r2SCAN+U gives a monoclinic AgCrCuF₆(111̄) slab (No. 15) (terminated by half a plane of Ag, with F and Cu beneath) a depth of empty surface states below the conduction band minimum of 0.59 eV and an isotropic part of the surface stress tensor (positive for tension) of 0.0 N/m.
r2SCAN meta-GGA gives a monoclinic Ca₄GeN₄(001) slab (No. 14) (Ca-terminated, with N beneath) a depth of empty surface states below the conduction band minimum of 0.74 eV and an isotropic part of the surface stress tensor (positive for tension) of 0.8 N/m.
r2SCAN+rVV10 predicts that a triclinic C₁₂H₁₂BIN₈Pb(011) slab (No. 2) (terminated by I (out of CNH₃I), with H, Pb, C (out of C₂H), N, half a plane of H, CH (out of C₂H), NH, C, C₂N, CNH₃ (out of CNH₃I) and CH beneath) has a depth of empty surface states below the conduction band minimum of 0.36 eV and an isotropic part of the surface stress tensor (positive for tension) of 0.0 N/m.
r2SCAN meta-GGA gives a monoclinic LiO₂Pr(102) slab (No. 14) (PrO-terminated, with O beneath) (remark: 4f levels left out) a depth of empty surface states below the conduction band minimum of 0.31 eV and an isotropic part of the surface stress tensor (positive for tension) of 0.6 N/m.
r2SCAN meta-GGA predicts that the (001) surface of PbZrO4 (I41/a) (ending in 2 O over PbZr) has a depth of empty surface states below the conduction band minimum of 0.19 eV and an isotropic part of the surface stress tensor (positive for tension) of 2.7 N/m.
r2SCAN meta-GGA gives a cubic ordered Sn₀.₅Si₀.₅F₃(111) slab (No. 225) (terminated by half a plane of Sn, with 3 F beneath) a depth of empty surface states below the conduction band minimum of 0.26 eV and an isotropic part of the surface stress tensor (positive for tension) of 0.8 N/m.
r2SCAN meta-GGA gives the (010) surface of Sr2NbN3 (C2/c) (ending in 2 Sr over 2 N) a depth of empty surface states below the conduction band minimum of 1.06 eV and an isotropic part of the surface stress tensor (positive for tension) of 0.8 N/m.
r2SCAN+U predicts that a tetragonal Ba₂CoGe₂O₇(100) slab (No. 113) (O-terminated, with Ba beneath) has a depth of empty surface states below the conduction band minimum of 0.14 eV and an isotropic part of the surface stress tensor (positive for tension) of 0.8 N/m.
r2SCAN meta-GGA gives a tetragonal FOY(101) slab (No. 129) (F-terminated, with O beneath) a depth of empty surface states below the conduction band minimum of 1.86 eV and an isotropic part of the surface stress tensor (positive for tension) of 2.0 N/m.
r2SCAN meta-GGA gives the (001) surface of SrCu2(BO3)2 (I-42m) (ending in half a plane of Sr over CuO) a depth of empty surface states below the conduction band minimum of 0.14 eV and an isotropic part of the surface stress tensor (positive for tension) of -0.9 N/m.
r2SCAN meta-GGA gives an orthorhombic CuMgO₂(221) slab (No. 67) (terminated by half a plane of O, with half a plane of Cu, half a plane of O and Mg₂O₂ beneath) a depth of empty surface states below the conduction band minimum of 0.43 eV and an isotropic part of the surface stress tensor (positive for tension) of 1.4 N/m.
r2SCAN+rVV10 predicts that the (100) surface of TeO2 (P-1) (ending in TeO over O) has a depth of empty surface states below the conduction band minimum of 0.21 eV and an isotropic part of the surface stress tensor (positive for tension) of 0.2 N/m.
r2SCAN+U gives the (10-2) surface of Cs2Mn(SO4)2·6H2O (P21/c) (ending in H over H and H) a depth of empty surface states below the conduction band minimum of 0.12 eV and an isotropic part of the surface stress tensor (positive for tension) of 0.3 N/m.
r2SCAN meta-GGA predicts that the (110) surface of Al4SnO7 (Pmn21) (ending in Al over O) has a depth of empty surface states below the conduction band minimum of 0.20 eV and an isotropic part of the surface stress tensor (positive for tension) of -0.3 N/m.
r2SCAN meta-GGA predicts that the (10-10) surface of Sr2H3I (P-3m1) (ending in half a plane of HI over SrH) has a depth of empty surface states below the conduction band minimum of 0.34 eV and an isotropic part of the surface stress tensor (positive for tension) of 0.0 N/m.
r2SCAN meta-GGA predicts that a chalcopyrite As₂BeSn(001) slab (terminated by half a plane of As, with BeSn beneath) has a depth of empty surface states below the conduction band minimum of 0.47 eV and an isotropic part of the surface stress tensor (positive for tension) of 0.9 N/m.
r2SCAN+rVV10 gives an orthorhombic InP₃Sr₃(001) slab (No. 62) (Sr-terminated, with Sr and P beneath) a depth of empty surface states below the conduction band minimum of 0.29 eV and an isotropic part of the surface stress tensor (positive for tension) of -0.4 N/m.
r2SCAN meta-GGA predicts that the (001) surface of Na4UO5 (I4/m) (ending in Na4UO5 over Na4UO5) has a depth of empty surface states below the conduction band minimum of 0.25 eV and an isotropic part of the surface stress tensor (positive for tension) of 1.1 N/m.
r2SCAN meta-GGA predicts that a monoclinic AlCuSTe(010) slab (No. 9) (Cu-terminated, with TeS beneath) has a depth of empty surface states below the conduction band minimum of 0.59 eV and an isotropic part of the surface stress tensor (positive for tension) of 0.3 N/m.
r2SCAN meta-GGA predicts that an orthorhombic S₃TaTl(101) slab (No. 62) (terminated by Tl (out of TlS₂), with S, Tl, 2 S (out of TlS₂) and Ta beneath) has a depth of empty surface states below the conduction band minimum of 0.35 eV and an isotropic part of the surface stress tensor (positive for tension) of 0.0 N/m.
r2SCAN+U predicts that the (001) surface of AgCrF4 (P21/c) (ending in F over F and AgCr) has a depth of empty surface states below the conduction band minimum of 0.20 eV and an isotropic part of the surface stress tensor (positive for tension) of 0.6 N/m.
r2SCAN meta-GGA predicts that an orthorhombic AsBiCa₂O₆(110) slab (No. 36) (O-terminated, with CaO beneath) has a depth of empty surface states below the conduction band minimum of 0.12 eV and an isotropic part of the surface stress tensor (positive for tension) of 0.9 N/m.
r2SCAN meta-GGA gives a monoclinic AgMnO₈P₂(001) slab (No. 12) (terminated by half a plane of Ag, with O beneath) a depth of empty surface states below the conduction band minimum of 0.11 eV and an isotropic part of the surface stress tensor (positive for tension) of -0.4 N/m.
r2SCAN meta-GGA predicts that an orthorhombic Al₂Ba₃N₄(100) slab (No. 52) (terminated by 2 Ba, with 2 N and 2 N beneath) (remark: The ionisation energy lies outside the usual range, so it may be wrong) has a depth of empty surface states below the conduction band minimum of 1.85 eV and an isotropic part of the surface stress tensor (positive for tension) of 1.1 N/m.
r2SCAN+U predicts that the (10-14) surface of CoMnO3 (R-3) (ending in O over 2 O) has a depth of empty surface states below the conduction band minimum of 0.31 eV and an isotropic part of the surface stress tensor (positive for tension) of 2.4 N/m.
r2SCAN meta-GGA gives the (112) surface of Cu4O3 (I41/amd) (ending in half a plane of Cu2O2 over Cu2O) a depth of empty surface states below the conduction band minimum of 0.25 eV and an isotropic part of the surface stress tensor (positive for tension) of 0.7 N/m.
r2SCAN meta-GGA gives a cubic AsCa₃N(110) slab (No. 221) (terminated by half a plane of Ca, with CaAsN beneath) (remark: The ionisation energy lies outside the usual range, so it may be wrong) a depth of empty surface states below the conduction band minimum of 0.56 eV and an isotropic part of the surface stress tensor (positive for tension) of 0.6 N/m.
r2SCAN meta-GGA predicts that a perovskite CuO₃Se(110) slab (No. 62) (O-terminated, with Se, O, O and 2 Cu beneath) has a depth of empty surface states below the conduction band minimum of 0.13 eV and an isotropic part of the surface stress tensor (positive for tension) of 1.0 N/m.
r2SCAN meta-GGA predicts that a T2-Al₂C₂Mg(101̄0) slab (No. 164) (terminated by half a plane of Mg, with AlC beneath) has a depth of empty surface states below the conduction band minimum of 0.75 eV and an isotropic part of the surface stress tensor (positive for tension) of 0.7 N/m.
r2SCAN+rVV10 gives a tetragonal O₂Se(110) slab (No. 135) (terminated by half a plane of O, with Se beneath) a depth of empty surface states below the conduction band minimum of 0.97 eV and an isotropic part of the surface stress tensor (positive for tension) of 0.5 N/m.
r2SCAN+rVV10 predicts that a chalcopyrite Sb₂SnZn(101) slab (terminated by half a plane of Sb, with Zn beneath) has a depth of empty surface states below the conduction band minimum of 0.14 eV and an isotropic part of the surface stress tensor (positive for tension) of 1.2 N/m.
r2SCAN meta-GGA predicts that a trigonal As₂Be₂Ca(0001) slab (No. 164) (Be-terminated, with As beneath) has a depth of empty surface states below the conduction band minimum of 0.12 eV and an isotropic part of the surface stress tensor (positive for tension) of 1.2 N/m.